| formula | space group | theory | result |
|---|---|---|---|
| ZnInON | Pmc21 | r²SCAN | root-mean-square displacement of Zn along one axis at 0 K 0.042 Å; root-mean-square displacement of In along one axis at 0 K 0.036 Å; root-mean-square displacement of O along one axis at 0 K 0.055 Å; root-mean-square displacement of N along one axis at 0 K 0.054 Å |
| CsHoS2 | R-3m | r2SCAN+rVV10 | root-mean-square displacement of Cs along one axis at 0 K 0.045 Å; root-mean-square displacement of Ho along one axis at 0 K 0.034 Å; root-mean-square displacement of S along one axis at 0 K 0.051 Å |